Relaxed structures from a DFT study of interstitial H at the metastable form of the coincidence interface of Si-terminated NiSi2(111) with N-terminated TiN(111)

They can include metastable forms and reference structures, such as a clean host or a free molecule. Learned potentials proposed many of the starting structures, and made any amorphous part.

A slab (HN48Ni36Si72Ti36), relaxed in r2SCAN with the first 45 atoms held:
193
Lattice="9.52 3.2978 0 -7.616 6.5957 0 0 0 37.06" pbc="T T F"
Ti 0.23 1.734 12.432
Ti 2.212 3.739 12.417
Ti -0.53 4.455 12.404
Ti -3.425 4.989 12.533
Ti -6.394 5.539 12.548
Ti -2.58 2.3 12.554
Ti 7.956 2.834 12.62
Ti 5.018 3.283 12.619
Ti 4.136 5.991 12.556
Ti 1.374 6.605 12.563
Ti -1.523 7.114 12.591
Ti -4.482 7.619 12.559
N 1.815 2.122 13.595
N -0.968 2.896 13.588
N 1.079 4.915 13.586
N 6.617 3.94 13.657
N -1.768 5.422 13.721
N 0.097 7.712 13.653
N -2.883 8.163 13.653
N 0.018 0.171 13.757
N -3.869 3.402 13.806
N 3.673 4.339 13.753
N -4.79 5.954 13.805
N 2.978 7.175 13.816
Si -5.063 4.414 14.689
Si 0.92 1.249 14.901
Si -1.271 4.122 14.89
Si 2.285 4.577 14.89
Si 6.45 4.294 15.331
Si 0.495 7.688 15.328
Si -3.096 7.839 15.33
Ni -3.22 3.271 15.869
Ni -4.995 6.576 15.873
Ni 2.54 6.683 15.871
Ni 0.652 3.313 16.087
Ni 8.339 3.252 16.106
Ni 4.474 3.402 16.109
Ni -1.339 6.583 16.13
Si -1.232 2.18 16.622
Si 2.574 2.246 16.631
Si 0.606 5.511 16.635
Si 6.363 2.216 16.683
Si -3.17 5.428 16.709
Si 4.391 5.565 16.71
Si 2.633 8.836 16.715
N 0.004 0.007 6.516
N 4.776 1.659 6.526
N 1.918 2.204 6.501
N -0.951 2.757 6.5
N -3.806 3.308 6.518
N 6.666 3.854 6.527
N 3.822 4.407 6.515
N 0.963 4.966 6.5
N -1.897 5.514 6.512
N -4.75 6.053 6.518
N 2.866 7.162 6.52
N 0.007 7.715 6.526
Ti 1.592 0.561 7.322
Ti -1.262 1.108 7.33
Ti 3.501 2.761 7.33
Ti 0.643 3.31 7.297
Ti -2.212 3.861 7.318
Ti -5.069 4.409 7.335
Ti 5.408 4.957 7.342
Ti 2.549 5.506 7.322
Ti -0.311 6.06 7.326
Ti -3.167 6.612 7.337
Ti 1.592 8.252 7.342
Ti 6.355 2.21 7.361
N 0.315 1.654 8.839
N 2.24 3.852 8.838
N -0.625 4.42 8.835
N -2.549 2.211 8.867
N 7.932 2.769 8.885
N 5.084 3.298 8.885
N -3.481 4.96 8.879
N -6.343 5.509 8.883
N 4.133 6.053 8.883
N 1.288 6.622 8.866
N -1.567 7.162 8.881
N -4.426 7.69 8.865
Ti 0.004 0.01 10.014
Ti 1.914 2.192 9.978
Ti -0.959 2.765 9.973
Ti -3.813 3.313 10.035
Ti 3.82 4.407 10.013
Ti 0.976 4.97 9.973
Ti -1.896 5.514 9.998
Ti -4.752 6.046 10.035
Ti 2.873 7.166 10.043
Ti 6.653 3.863 10.066
Ti 0.024 7.722 10.061
Ti -2.845 8.24 10.059
N 1.581 0.55 11.249
N 0.642 3.308 11.178
N -2.216 3.877 11.238
N 2.562 5.499 11.249
N 6.355 2.213 11.346
N 3.509 2.709 11.267
N -5.07 4.408 11.297
N 8.212 4.426 11.269
N 5.385 4.946 11.3
N -0.27 6.092 11.258
N -3.146 6.6 11.29
N 1.592 8.277 11.3
Si -3.195 3.299 18.179
Si -5.03 6.578 18.18
Si 2.565 6.651 18.181
Si 0.654 3.312 18.302
Si 8.321 3.32 18.312
Si 4.424 3.358 18.316
Si -1.272 6.563 18.33
Ni -1.293 2.229 19.03
Ni 2.562 2.16 19.032
Ni 6.361 2.221 19.009
Ni 0.691 5.542 19.031
Ni -3.176 5.467 19.079
Ni 4.433 5.551 19.084
Ni 2.596 8.816 19.084
Si 0.636 1.125 19.805
Si -1.233 4.417 19.79
Si 2.551 4.389 19.788
Si 6.344 4.421 19.799
Si -3.149 7.687 19.798
Si 0.663 7.728 19.797
Si -5.064 4.417 19.854
Si -1.264 2.222 21.364
Si 2.562 2.18 21.363
Si 6.363 2.22 21.352
Si -3.164 5.494 21.384
Si 0.672 5.522 21.357
Si 4.452 5.524 21.387
Si 2.563 8.812 21.39
Ni -1.224 4.43 22.116
Ni 2.558 4.37 22.111
Ni 6.357 4.413 22.135
Ni -3.135 7.695 22.129
Ni 0.64 7.724 22.128
Ni 0.629 1.121 22.152
Ni -5.069 4.419 22.185
Si -3.139 3.326 22.89
Si 0.647 3.313 22.945
Si 4.467 3.295 22.919
Si 8.251 3.313 22.943
Si -5.057 6.631 22.916
Si -1.241 6.613 22.946
Si 2.535 6.587 22.872
Si 0.635 1.13 24.518
Si -5.074 4.431 24.49
Si -1.239 4.428 24.479
Si 2.548 4.37 24.467
Si 6.374 4.417 24.485
Si -3.131 7.712 24.485
Si 0.63 7.717 24.481
Ni 2.515 6.564 25.137
Ni -3.142 3.345 25.165
Ni 4.481 3.294 25.227
Ni -5.045 6.654 25.211
Ni 0.637 3.32 25.273
Ni 8.248 3.316 25.272
Ni -1.242 6.612 25.272
Si 4.459 5.527 25.912
Si 2.563 8.777 25.918
Si -3.169 5.531 26.044
Si -1.276 2.229 26.062
Si 2.553 2.247 26.075
Si 6.375 2.211 26.139
Si 0.637 5.494 26.119
Si -3.178 3.363 27.544
Si 2.499 6.541 27.518
Si 4.516 3.339 27.63
Si -5.091 6.709 27.619
Si -1.252 6.623 27.693
Si 0.603 3.254 27.773
Si 8.335 3.325 27.764
Ni 4.445 5.576 28.104
Ni 2.626 8.644 28.1
Ni -1.391 2.261 28.304
Ni 2.639 2.382 28.338
Ni -3.194 5.534 28.307
Ni 6.378 2.222 28.438
Ni 0.644 5.526 28.421
Ni 0.686 1.051 28.844
Si -1.309 4.421 29.074
Si 2.634 4.547 29.2
Si 6.274 4.477 29.176
Si -3.199 7.685 29.21
Si 0.75 7.763 29.213
Si -5.016 4.374 29.296
Si 2.749 9.116 30.347
Si 2.327 1.256 30.4
Si 4.486 5.506 30.51
H 2.288 1.969 31.705
